Computed values

formula; case; method; remark; effective screening length [Å]
TiN/o-Hf0.5Zr0.5O2/TiN stack in short circuit ((001)-oriented Pca2_1 film, Ti-terminated (111) electrodes); 8 cation planes thick, ordered alloy, rock-salt TiN strained to fit the film, abrupt single-domain model, polarization counted from cubic fluorite, with Zr in place of all the outermost cations at its top interface, at the top electrode; r2SCAN+rVV10; "this method missed its lab check; includes any change in the interface's bonding"; 0.059